| compound | space group | theory | result | expt. |
|---|---|---|---|---|
| 47% GaAs-alloyed InAs:Be (N_Be = 10^19.15 cm⁻³, T_growth = 900 °C, anion share = 0.58) | - | VASP (PBEsol with hybrid band edges) | log10 of the holes per cm³ 19.15; acceptor level 0.0173 eV; log10 of the compensating charge per cm³ 16.69; supersaturation -0.337 eV | - |
| Tl3GaS3 | P21/c, #14 | optB86b-vdW | computed band gap 1.55 eV | - |
| sodium yttrium sulfide | R-3m, #166 | DFT-HSE06 | computed least direct gap 4.17 eV | - |
| silicon-doped BP with a dopant concentration of 10^19.9 cm⁻³, grown at 1100 °C and anion share 0 | - | HSE06 (33% exact exchange in cubic BN) with charge corrections | acceptor level 0.0895 eV | - |
| LaAgSi | I41md, #109 | DFT-PBEsol | formation energy -0.55 eV per atom | - |
| AgAlGe2O6 | C2/c, #15 | DFT-r2SCAN | magnetic moment 0.00 μB per atom | - |
| YIrI | C2/m | r2SCAN+rVV10 | magnetic moment 0.00 μB per atom | - |
| andalusite (Al2SiO5) | - | DFT-r2SCAN | magnetic moment 0.00 μB per atom | - |
| SnSe, doped with 10^17.5 cm⁻³ Na, grown at 480 °C with anion share 1 | - | HSE (33% exact exchange) defect energies in mass action | log10 of the holes per cm³ 18.94; log10 of the compensating charge per cm³ 13.87; supersaturation -0.385 eV | - |
| NiAs-type nickel bismuthide | P63/mmc, #194 | DFT-r2SCAN | formation energy 0.02 eV per atom | formation enthalpy = -7.8 kJ/mol |
| CCH\|Si1Ge4Si1\|Cl at +0.5% strain with 4×10¹² holes per cm² | - | Our DFT code (LDA, charged gate) | Stark shift of the gap -89 meV; gate voltage 1.01 V; capacitance-equivalent thickness 2.23 nm | - |
| ScRe2BC | Cmcm, #63 | DFT-r2SCAN | formation energy -0.45 eV per atom | - |